Calculated properties

Ni(PF3)4* → Ni(PF3)3* + PF3* on C2H5-precovered (4.9 nm⁻²) Al/Ni-terminated NiAl(110), slab cell with a surface area of 1.64 nm² | rev-vdW-DF2 (remark: this method missed its lab check on clean surfaces' barriers; no saddle was found on the path) | barrier along the proposed path, relative to the adsorbed reactant 1.44 eV | E_max(proposed path) − E(gas-phase reactant) 0.96 eV | E_top − E_top(clean surface) for the proposed reaction path, both vs. gas phase 0.12 eV
dissociative step O2* → 2 O* on the Ir(211) slab precovered to 1.6 MeCp nm⁻², slab cell with a surface area of 1.82 nm² | rev-vdW-DF2 (remark: this method missed its lab check on clean surfaces' barriers; an adsorbed state may be short-lived; no saddle was found on the path) | barrier along the proposed path, relative to the adsorbed reactant 0.00 eV
reaction Ni(acac)* → Ni* + acac* on Ni/Si-terminated NiSi(010) (axes b < a < c), acac: acetylacetonate | optB88-vdW//rev-vdW-DF2 (remark: the same calculation in rev-vdW-DF2 missed its lab check; the surface itself rearranges; no saddle was found on the path) | barrier along the proposed path, relative to the adsorbed reactant 0.67 eV